First-principles data

## α-cristobalite SiO2(101) with 4.9 × 10¹⁴ NH2 cm⁻², etch step (*O)3Si(NH2) + HCl(g) → (*O)3SiCl + NH3(g) (HCl replacing NH2), in-plane cell area of 1.63 nm²
r2SCAN+rVV10 results
remark: the surface is metastable, as it has a lower form
vibrational zero-point energy of the separated products relative to that of the separated reactants: 0.07 eV

## amorphous Si3N4 with 4.3 NH2 and 4.3 NH per nm², etch step (*N)SiF3 + HF(g) → *NH + SiF4(g) (HF breaking the last Si-N back bond; once the site has reacted with 2 HF; the site also has a dative bond to *NH2), at the Si that starts bonded to F at 1.61, F at 1.61, F at 1.63, N at 1.73 and N at 2.15 Å, whose 1.73 Å bond breaks, 1.16 nm² cell
r2SCAN+rVV10 results
remark: its edge-sharing tetrahedra may be unusually reactive; one patch of a glass that a learned potential made; one site of one small amorphous model; the surface is metastable, as it has a lower form
vibrational zero-point energy of the separated products relative to that of the separated reactants: 0.06 eV